CdHg3Sn4S4 (Cm) was studied in r2SCAN (remark: doubtful: it includes the strain energy of another functional's geometry), where its ΔE_mix vs. P21/m HgSnS and P21/m CdSnS equals 6.303 meV atom⁻¹.